Within GGA-PBEsol, MoPd2 in I4/mmm (same cell size and shape as TaPd2) is found to have a density of states within about 0.2 eV of the Fermi level of 0.941 states/eV per atom, a mean Fermi velocity of 1.902 10⁵ m/s, a Drude plasma energy (mean over directions) of 2.584 eV, a Drude plasma energy (in the basal plane) of 2.391 eV, a Drude plasma energy (along c) of 2.932 eV and a resistivity times mean free path, ρλ (mean over directions) of 20.15 10⁻¹⁶ Ω m².
CeAu2In in Fm-3m was studied in DFT-LDA (remark: doubtful: the average over energy may be far from the value at the Fermi level itself, and can even change the other way), where its density of states within about 0.2 eV of the Fermi level equals 1.647 states/eV per atom.